Al3 Cu3 Pt4 [P3m1], (11-20) slab, d_slab = 4.2 Å
functional: PBEsol
remark: doubtful
density of states within about 0.2 eV of the Fermi level: 0.408 states/eV per atom